{"compound": "Pna21 CdP2(110) on R-3 BaSnF6(11-20), fit 2", "method": "r²SCAN+rVV10", "separation work [J m⁻²]": 0.258, "shortest film–substrate distance [Å]": 2.49, "interfacial dipole [eV]": 0.119}
{"compound": "Rb₂Se (110)/ZnO (112̄0)", "method": "r²SCAN+rVV10", "separation work [J m⁻²]": 0.798, "shortest film–substrate distance [Å]": 2.39, "interfacial dipole [eV]": -1.31}
{"compound": "NbAs₂ (001)/InP (110)", "method": "r²SCAN+rVV10", "remark": "this method failed a lab check: work of separation", "separation work [J m⁻²]": 1.88}
{"compound": "P42/mnm SnO2(110) on I4/mmm Ca4Sb2O(001)", "method": "r²SCAN+rVV10", "separation work [J m⁻²]": 1.18, "shortest film–substrate distance [Å]": 2.22, "interfacial dipole [eV]": 1.45}